DFT results

[r2SCAN meta-GGA] Zr₆C₃O₂ [C2/m], neutral v_{Zr} (site 2 of 2), supercell of 33 atoms: average DOS within approximately ±0.4 eV of the Fermi level = 0.279 states/eV per atom
[r2SCAN meta-GGA] Nb2RuPd5 [Pbam], neutral Ru-on-Nb antisite, 32-atom cell: average DOS within approximately ±0.4 eV of the Fermi level = 0.628 states/eV per atom
[HSE06 hybrid DFT] Zr₄GaGe₇ [C2]: average DOS within approximately ±0.4 eV of the Fermi level = 0.193 states/eV per atom
[GAM] rock-salt InP [Fm-3m] (remark: doubtful): average DOS within approximately ±0.4 eV of the Fermi level = 0.439 states/eV per atom
[r²SCAN+rVV10] PdCu₃ [P6₃/mmc]: average DOS within approximately ±0.4 eV of the Fermi level = 0.322 states/eV per atom
[mBEEF] ordered Hf₀.₅Ti₀.₅Te₂ [P-3m1]: average DOS within approximately ±0.4 eV of the Fermi level = 0.374 states/eV per atom
[HSE06 hybrid DFT] δ-Cr: average DOS within approximately ±0.4 eV of the Fermi level = 0.403 states/eV per atom
[mBEEF] CrB-type HfPt, neutral v_{Hf}, supercell of 24 atoms: average DOS within approximately ±0.4 eV of the Fermi level = 0.542 states/eV per atom
[DFT-LDA] SrZnSn [P6₃/mmc], Al_{Zn}, 1 in every 8 substituted: average DOS within approximately ±0.4 eV of the Fermi level = 0.362 states/eV per atom
[DFT (PBEsol)] BaAuCu [P-6m2], Ag_{Au}, 1 in every 8 substituted (remark: doubtful): average DOS within approximately ±0.4 eV of the Fermi level = 0.410 states/eV per atom
[vdW-DF2] YCu₃Al₂ [Cmcm], La_{Y}, 1 in every 4 substituted: average DOS within approximately ±0.4 eV of the Fermi level = 0.439 states/eV per atom
[DFT (PBEsol)] Ti₃Nb₃Ir₂ [Pmm2], neutral v_{Ir} (site 1 of 2), supercell of 32 atoms: average DOS within approximately ±0.4 eV of the Fermi level = 0.949 states/eV per atom